{"compound": "pseudomorphic In0.5Ga0.5As on InP(001)", "system": "mean line of the regular Ga atoms inside the In0.5Ga0.5As in a stack", "method": "PBEsol ΔSCF on HSE06 geometries", "remark": "one small model of the interface; the alloy is an ordered stand-in", "Ga 2p binding energy relative to gas-phase GaCl3 (solid referenced to the In0.5Ga0.5As valence band maximum, gas to the vacuum level) [eV]": -9.07}
{"compound": "amorphous-SiO2/β-Ga2O3(-201) stack", "system": "mean line of the regular Ga atoms inside the β-Ga2O3 in a stack", "method": "PBEsol ΔSCF on HSE06 geometries", "remark": "one small model of the interface", "difference of the Ga 2p binding energy from that of gaseous GaCl3 (the solid's counted from the valence band maximum of β-Ga2O3, and the gas's from the vacuum level) [eV]": -10.39}
{"compound": "HfO2 on the Ga-terminated (001) face of GaAs", "system": "mean line of the regular Ga atoms inside the GaAs in a stack", "method": "PBEsol ΔSCF on HSE06 geometries", "remark": "one small model of the interface", "Ga 2p binding energy relative to gas-phase GaCl3 (solid referenced to the GaAs valence band maximum, gas to the vacuum level) [eV]": -9.08}
{"compound": "(1-100) GaN capped with Si3N4", "system": "mean line of the regular Ga atoms inside the GaN in a stack", "method": "HSE06 ΔSCF", "remark": "one small model of the interface", "Ga 2p binding energy relative to gas-phase GaCl3 (solid referenced to the GaN valence band maximum, gas to the vacuum level) [eV]": -11.15}